the overall reaction WBr5(g) + (5/8) Si2H6(g) → W(s) + (5/4) SiBr4(g) + (15/8) H2(g) was studied in ωB97M-V with measured sublimation enthalpies (remark: this method missed its lab check), where its heat of reaction at 298 K (ΔH) equals -4.01 eV.
the reaction PtF6(g) + 6 CH3CH2I(g) + 3 H2(g) → Pt(s) + 6 C2H4(g) + 6 HF(g) + 6 HI(g) was studied in CCSD(T) with measured sublimation enthalpies, where its heat of reaction at 298 K (ΔH) equals -6.01 eV.
Within CCSD(T) with measured sublimation enthalpies, the reaction Rh(CH2CHCH2)(CO)2(g) + 3 O2(g) → Rh(s) + 3 CO2(g) + 2 CO(g) + 5/2 H2(g) is found to have a heat of reaction at 298 K (ΔH) of -12.38 eV.
Within CCSD(T) with measured sublimation enthalpies, the reaction Ir(hfac)(CO)2(g) + 15/4 O2(g) → Ir(s) + 5/2 CF2O(g) + 9/2 CO2(g) + HF(g) (hfac: hexafluoroacetylacetonate) is found to have a heat of reaction at 298 K (ΔH) of -17.04 eV.
Within ωB97M(2) with measured sublimation enthalpies and rev-vdW-DF2's formation energy of the solid, the overall reaction 5 TiF4(g) + 16 Si2Cl6(g) ⟶ Ti5Si3(s) + 19 SiCl4(g) + 10 SiCl2F2(g) (remark: the same calculation in ωB97M-V missed its lab check) is found to have a heat of reaction at 298 K (ΔH) of -9.82 eV.
Within ωB97M(2) with measured sublimation enthalpies, the reaction 3 MoO2Br2(g) + 2 Si2H6(g) → Mo(s) + 2 MoOBr3(g) + 4 SiO(g) + 6 H2(g) (remark: the same calculation in ωB97M-V missed its lab check) is found to have a heat of reaction at 298 K (ΔH) of 4.34 eV.
Within ωB97M(2) with measured sublimation enthalpies, the reaction 1/3 AlH3(N(CH3)3)(g) + 1/3 [CuI]3(g) → Cu(s) + 1/3 AlI3(g) + 1/3 N(CH3)3(g) + 1/2 H2(g) (remark: the same calculation in ωB97M-V missed its lab check) is found to have a heat of reaction at 298 K (ΔH) of -0.36 eV.
Within CCSD(T) with measured sublimation enthalpies and rev-vdW-DF2's formation energy of the solid, the reaction MoH2Cp2(g) + 3 SiH2I2(g) → MoSi2(s) + SiI2(g) + 5 C2H2(g) + 2 H2(g) + 4 HI(g) is found to have a heat of reaction at 298 K (ΔH) of 11.08 eV.
the reaction Ni(acac)2(g) + 16 H2O(g) → Ni(s) + 10 CO2(g) + 23 H2(g) (acac: acetylacetonate) was studied in CCSD(T) with measured sublimation enthalpies, where its heat of reaction at 298 K (ΔH) equals 7.62 eV.
the reaction TiI4(g) + 5 SiH4(g) → TiSi2(s) + 3 SiH3I(g) + 11/2 H2(g) + 1/2 I2(g) was studied in ωB97M-V with measured sublimation enthalpies and rev-vdW-DF2's formation energy of the solid (remark: this method missed its lab check), where its heat of reaction at 298 K (ΔH) equals -0.75 eV.